Calculated properties

Within RPBE, Ag3Al3Mg8S14 (P2_1) (compare: mixture) is found to have a V_RPBE of 23.57 Å³ per atom and a RPBE formation energy of -1.108 eV atom⁻¹. O5Sb2 (C2/c) was studied in diffusion Monte Carlo on cohesion (with LDA's fixed nodes, against r²SCAN+rVV10), where its diffusion Monte Carlo correction to the cohesive energy equals -0.04 eV atom⁻¹. BrCl3H3P (Cm) was studied in r²SCAN+D3, where its total magnetic moment per atom equals 0.00 Bohr magnetons per atom. Within DFT (r2SCAN), Co5Sc (P6/mmm) is found to have a maximum on-site magnetic moment of 1.88 μ_B, a saturation magnetic polarisation J_s of 1.18 T, a modulus of the electron spin polarization P(E_F) of 71 % and a lowest energy among non-FM spin configurations, referenced to FM of 101 meV per magnetic atom. Within DFT (PBE), CaInPd2 (Fm-3m) is found to have a total magnetic moment per atom of 0.00 Bohr magnetons per atom. Hf2N3V (P-3m1) was studied in DFT (r2SCAN), where its maximum on-site magnetic moment equals 1.73 μ_B, its saturation magnetic polarisation J_s equals 0.00 T, its modulus of the electron spin polarization P(E_F) equals 0.0 % and its lowest energy among non-FM spin configurations, referenced to FM equals -174 meV per magnetic atom. Within r²SCAN+U, with Ce³⁺ and U = 5 eV, CCeLi8 (P4/nmm) (U: 5, valence: 3) is found to have a position of the highest occupied 4f level (r2SCAN+U) of -1.3 eV and a bottom of the unoccupied 4f states (r2SCAN+U) of 3.5 eV. O2Te (Pca2_1) was studied in hybrid DFT (HSE06), where its ΔH_f equals -0.91 eV atom⁻¹. Experiment gives O2Te (P41212) a formation enthalpy of -77.69 kcal/mol (298 K). Within r²SCAN+D4, FNS (Cm) is found to have a D_calc of 1.82 g/cc. In the lab, FNS (P-421c) shows a density of 2.326 g/cm³. Br8Ga2Sn (C2/m) was studied in rev-vdW-DF2, where its ΔH_f equals -0.78 eV atom⁻¹. Within r²SCAN+U, Cs6FeMo2O10 (P-1) is found to have a ΔH_f of -1.98 eV atom⁻¹. Within DFT (r2SCAN), Be3Ni2Zr (P6/mmm) is found to have a ΔH_f of -0.35 eV atom⁻¹. B4CeFe (Cmmm) was studied in DFT (r2SCAN), where its ΔH_f equals -0.51 eV atom⁻¹. Within DFT (PBEsol), Br5Cd2ClRb2 (P4/m) is found to have a ΔH_f of -1.25 eV atom⁻¹. SrMnTc2O6 (Pmc21) was studied in r²SCAN+U, where its maximum on-site magnetic moment equals 4.26 μ_B, its saturation magnetic polarisation J_s equals 0.00 T and its lowest energy among non-FM spin configurations, referenced to FM equals -4.2 meV per magnetic atom. Within DFT (r2SCAN), F3Lu (P6_3/m) is found to have a D_calc of 7.64 g/cc, a ΔE vs. competing phases of 13 meV atom⁻¹ and an energy of cohesion of 6.12 eV atom⁻¹. Experiment gives F3Lu (Pnma) a density of 8.3 g/cm³. Cu8S7Tl2 (I-4m2) was studied in the learned potential PET-MAD, at its own relaxed structure and not DFT's, where its MLIP-relaxed volume equals 17.95 Å³ per atom, its formation energy ΔE_f with structures relaxed and evaluated by a machine-learned interatomic potential equals -0.315 eV atom⁻¹ and its MLIP energy above competing phases (MLIP-relaxed structures) equals -3 meV atom⁻¹. Within DFT (r2SCAN), LiAg2VO4 (Pc) is found to have a total magnetic moment per atom of 0.00 Bohr magnetons per atom. O4TaTl (I4_1/a) was studied in HSE06+D3, where its computed smallest direct band-gap energy E_g,dir equals 3.28 eV, its D_calc equals 10.54 g/cc and its ΔE vs. competing phases equals 96 meV atom⁻¹. Within G0W0 from HSE06, BeF4Fe2O4S (Amm2) (start: HSE06) is found to have a G0W0 quasiparticle band gap with an HSE06 starting point of 6.77 eV, a G0W0/HSE06 lowest spin-allowed direct bandgap of 6.77 eV, a CBM spin splitting ΔE_CBM (G₀W₀/HSE06) of 0.00 eV and a VBM spin splitting (G0W0, HSE06 starting point) of 0.00 eV. Tl2CaSnTe4 (I-42m) was studied in hybrid DFT (HSE06), where its mean atomic volume equals 35.0 Å³ per atom. Within DFT (r2SCAN), As2BaCa2 (P-3m1) is found to have a mean atomic volume of 32.9 Å³ per atom. Within hybrid DFT (HSE06), BeK2S2 (P2_1/c) is found to have a computed band gap of 4.23 eV. Au2BPd6 (Fm-3m) was studied in DFT (r2SCAN), where its D_calc equals 13.03 g/cc, its energy of cohesion equals 4.39 eV atom⁻¹ and its density of states at the Fermi level equals 0.29 per eV per atom. Within DFT (r2SCAN), SrCaCu (Pnma) is found to have a ΔH_f of -0.06 eV atom⁻¹. Within hybrid DFT (HSE06), Ba2AuNbO6 (I4/m) is found to have a computed band gap of 2.23 eV. AuCs5Sn4 (R-3) (no spin) was studied in DFT (r2SCAN), where its mean atomic volume equals 52.3 Å³ per atom. BCrN2 (R-3m) was studied in DFT (r2SCAN), where its computed band gap equals 2.01 eV. Within r²SCAN+U, Mg3O8V5 (C222) is found to have a maximum on-site magnetic moment of 2.20 μ_B, a saturation magnetic polarisation J_s of 0.22 T and a lowest energy among non-FM spin configurations, referenced to FM of -250.1 meV per magnetic atom. Co3(BO3)2 (I-43m) was studied in r²SCAN+U, where its ΔH_f equals -1.84 eV atom⁻¹. SrLaCuCoO5 (P4mm) was studied in DFT (r2SCAN), where its mean atomic volume equals 12.9 Å³ per atom. O12Si3Sr3Tb2 (Pnma) was studied in DFT (r2SCAN) (remark: 4f levels left out), where its computed smallest direct band-gap energy E_g,dir equals 5.30 eV.